hafnium zirconium oxide HfZr3O8 (No. 38), under biaxial strain of +1% in the (010) plane; DFT (PBE); computed lowest direct bandgap 4.234 eV
InS, sheet, on the lattice of InSe; PW91+SOC; computed lowest direct bandgap 2.165 eV